face-centered cubic Ag (100) deposited on tetragonal AgLaOS (102)
functional: r2SCAN+rVV10
remark: this method failed a lab check: work of separation
ideal work of separation (W$_{sep}$): 1.20 J/m^2

cubic CaO (100) deposited on monoclinic ZrO$_2$ (11$\bar{1}$)
functional: r2SCAN+rVV10
ideal work of separation (W$_{sep}$): 1.01 J/m^2
shortest interfacial contact distance: 2.11 Å
interface dipole: -1.60 eV

cubic RuAl (110) deposited on cubic MgAl$_2$O$_4$ (110)
functional: r2SCAN+rVV10
remark: this method failed a lab check: work of separation
ideal work of separation (W$_{sep}$): 1.35 J/m^2

P63/mmc Nb2AlC(0001) on P63/mmc Ti3AlC2(0001)
functional: r2SCAN+rVV10
ideal work of separation (W$_{sep}$): 5.11 J/m^2
shortest interfacial contact distance: 2.87 Å
ΔΦ (Nb$_2$AlC relative to Ti$_3$AlC$_2$): 0.492 eV

I-42m Ag2ZnSnS4(103) on I-42d CuGaSe2(103)
functional: r2SCAN+rVV10
ideal work of separation (W$_{sep}$): 1.31 J/m^2
shortest interfacial contact distance: 2.25 Å
interface dipole: -0.0621 eV

GaAs/Al$_{0.125}$Ga$_{0.875}$As$_{0.125}$P$_{0.875}$ heterojunction (substrate: GaAs(001))
functional: HSE06 with spin–orbit coupling
conduction band offset (Al$_{0.125}$Ga$_{0.875}$As$_{0.125}$P$_{0.875}$ relative to GaAs): 0.0436 eV
valence band offset (GaAs relative to Al$_{0.125}$Ga$_{0.875}$As$_{0.125}$P$_{0.875}$): 0.306 eV
calculated band gap of GaAs: 1.30 eV
calculated band gap of Al$_{0.125}$Ga$_{0.875}$As$_{0.125}$P$_{0.875}$: 1.65 eV

pyrite-type PdAs$_2$ (100) contact to rhombohedral LaCuO$_2$ (01$\bar{1}$2)
functional: r2SCAN+rVV10 with HSE06 band edges
remark: this method failed a lab check: a barrier's change between two metals on one substrate
n-SBH: 1.46 eV
p-SBH: 2.36 eV

cubic ScNiBi (110) on top of orthorhombic RuSb$_2$ (110)
functional: r2SCAN+rVV10 with HSE06 band edges
valence band offset (ScNiBi relative to RuSb$_2$): 0.643 eV
conduction band offset (ScNiBi relative to RuSb$_2$): 0.326 eV

Sc2(SeO3)3 in P63/m
functional: r2SCAN meta-GGA
calculated bandgap: 4.48 eV

body-centered cubic Na (111) deposited on hexagonal Pt$_2$Si$_3$ (0001)
functional: r2SCAN+rVV10
shortest interfacial contact distance: 2.93 Å
ΔΦ (Na relative to Pt$_2$Si$_3$): -1.75 eV

cubic SrMg (100) deposited on rhombohedral NaScO$_2$ (10$\bar{1}$4)
functional: r2SCAN+rVV10
shortest interfacial contact distance: 2.03 Å
interface dipole: 1.90 eV

cubic NaCl (100) deposited on cubic ErNiSb (100)
functional: r2SCAN+rVV10
ideal work of separation (W$_{sep}$): 0.454 J/m^2
shortest interfacial contact distance: 2.36 Å
interface dipole: -1.43 eV

cubic Ir (100) deposited on orthorhombic KAuO$_2$ (010)
functional: r2SCAN+rVV10
shortest interfacial contact distance: 3.45 Å
interface dipole: 2.81 eV

cubic CsCl (110) on top of orthorhombic BaMgF$_4$ (010)
functional: r2SCAN+rVV10 with HSE06 band edges
valence band offset (CsCl relative to BaMgF$_4$): 2.69 eV
conduction band offset (CsCl relative to BaMgF$_4$): -0.184 eV

Nb3Cu on amorphous ZrO2
functional: r2SCAN with HSE06 band edges
remark: a learned potential made the glass; doubtful
p-SBH: 3.96 eV

tetragonal LuNi$_2$B$_2$C (lutetium nickel borocarbide) in I4/mmm
functional: r2SCAN meta-GGA
net magnetic moment μ: 0.00 μB per atom

cubic SrPd$_2$ (100) deposited on trigonal Ag$_2$F (01$\bar{1}$1)
functional: r2SCAN+rVV10
ideal work of separation (W$_{sep}$): 1.83 J/m^2
shortest interfacial contact distance: 2.33 Å
ΔΦ (SrPd$_2$ relative to Ag$_2$F): -0.859 eV

Pt (111)–1L antimonene interface
functional: r2SCAN+rVV10 with HSE06 band edges
remark: this method failed a lab check: a barrier's change between two contacts, against spectra
n-SBH: 0.961 eV
p-SBH: 0.509 eV

tetragonal Ba$_2$ZnN$_2$ (110) deposited on hexagonal WSe$_2$ (0001)
functional: r2SCAN+rVV10
ideal work of separation (W$_{sep}$): 0.500 J/m^2
shortest interfacial contact distance: 3.48 Å
interface dipole: -1.18 eV

hexagonal TaB$_2$ (10$\bar{1}$1) deposited on monoclinic As$_2$S$_3$ (010)
functional: r2SCAN+rVV10
remark: this method failed a lab check: work of separation
ideal work of separation (W$_{sep}$): 0.786 J/m^2

hexagonal ZnO (11$\bar{2}$0) on top of orthorhombic Ag$_2$SO$_4$ (001)
functional: r2SCAN+rVV10 with HSE06 band edges
valence band offset (ZnO relative to Ag$_2$SO$_4$): 0.217 eV
conduction band offset (ZnO relative to Ag$_2$SO$_4$): -0.424 eV

rhombohedral GeTe (11$\bar{2}$0) deposited on cubic pyrochlore Ca$_2$Nb$_2$O$_7$ (110)
functional: r2SCAN+rVV10
ideal work of separation (W$_{sep}$): 0.371 J/m^2
shortest interfacial contact distance: 1.92 Å
interface dipole: 1.16 eV

trigonal La$_2$O$_2$Se (0001) on top of anosovite-type Ta$_3$N$_5$ (023)
functional: r2SCAN+rVV10 with HSE06 band edges
valence band offset (La$_2$O$_2$Se relative to Ta$_3$N$_5$): -0.103 eV
conduction band offset (La$_2$O$_2$Se relative to Ta$_3$N$_5$): 0.923 eV

tetragonal Nb$_4$N$_5$ (001) deposited on α-W (100), lattice match 3
functional: r2SCAN+rVV10
ideal work of separation (W$_{sep}$): 3.75 J/m^2
shortest interfacial contact distance: 2.08 Å
ΔΦ (Nb$_4$N$_5$ relative to W): -1.37 eV